Task: estimate the r2SCAN+D3(BJ) result for monoclinic Sr2Ca2SiGeO8 (No. 5).
Answer: energy of mixing ΔE_mix (reference states: Sr4SiGeO8 and Ca4SiGeO8, both in space group F222) -2.582 meV per atom

Task: estimate the vdW-DF-cx result for monoclinic Sr3CaSiGeO8 (No. 5) (remark: doubtful: it includes the strain energy of another functional's geometry).
Answer: energy of mixing ΔE_mix (reference states: Sr4SiGeO8 and Ca4SiGeO8, both in space group F222) 8.382 meV per atom